When GaAlW2S8 (space group Cm) (+2.25% shear strain between [010] and [100]) is calculated with DFT (r2SCAN), the mean nearest-neighbour distance is 2.319 angstrom, the smallest first-neighbour distance of gallium is 2.314 angstrom and the longest Ga–neighbour distance in the first coordination sphere is 2.456 angstrom.

We ran DFT (r2SCAN) on CuPdRb2F6 (space group Fm-3m) (on the lattice of Rb2PdAgF6) and found that its mean nearest-neighbour distance is 2.312 angstrom and its mean distance between the copper site and the 6 closest atoms is 2.109 angstrom.

When FeCo2PdN (space group P4/mmm) (+3.38% shear strain between [110] and [001]) is calculated with DFT (r2SCAN), the mean nearest-neighbour distance is 2.052 angstrom, the smallest first-neighbour distance of nitrogen is 1.884 angstrom and the longest N–neighbour distance in the first coordination sphere is 1.944 angstrom.

When Pb3CdTe4 (space group Pmm2) (on the lattice of CdHg3Te4) is calculated with DFT (r2SCAN), the mean nearest-neighbour distance is 2.863 angstrom and the mean distance between the lead site and the 4 closest atoms is 3.008 angstrom.